Calculated properties

crystal, case, theory, remark, mean magnitude of the ²H quadrupolar coupling constant C_Q over 26 sites [MHz], ²H C_Q magnitude (min. of 26 sites) [MHz], maximum magnitude of the ²H quadrupolar coupling constant C_Q over 26 sites [MHz], "site-to-site variation in the absolute ²H quadrupole coupling constant C_Q (1σ, 26 sites) [MHz]", ²H quadrupole coupling constant magnitude C_Q averaged over the 4 sites where the ²H bonds to 1 Ga and 1 Zn [MHz]
melt-quenched amorphous InGaZnO4 (quench rate 270 K/ps), H on metal at an O vacancy holding one H (charge -1; with two electrons trapped on metals), HSE06 on r2SCAN geometries, "such values missed their lab check, which had only other elements; a learned potential made the glass; most sites may ionize in a larger cell; some sites aren't minima in HSE06; some sites include a lasting rearrangement of the glass; most sites are probably less stable than at charge +1", 0.069, 0.040, 0.103, 0.018, 0.071